Calculated properties

| Formula | Symmetry | Case | Method | E_m(V_Rb) along the lowest-barrier path [eV] |
|---|---|---|---|---|
| Rb2Se2 | P-62m | ion: Rb, by: vacancy, directions: 1 | r2SCAN (on a learned potential's structures, which DFT didn't relax again where its forces were small, with any size correction from that potential's own relaxations) | 0.35 |